DFT results

[r2SCAN] BaCo2P2 in I4/mmm: calculated density = 5.90 g/cc, decomposition energy ΔEd (compound minus competing phases) = -92 meV per atom, crystal binding energy relative to isolated atoms = 4.51 eV per atom, electronic density of states at the Fermi level N(EF) = 0.48 per eV per atom
[PBE+D3] monoclinic P2O2F4 in P21/m, no. 11: calculated density = 2.13 g/cc